According to r2SCAN+U, Cr2VO6 (space group P4_2/mnm) has a maximum local magnetic moment of 2.09 μB, a volume magnetization μ0M of 0.67 T and a spin polarization ratio at the Fermi energy (absolute value) of 100 %.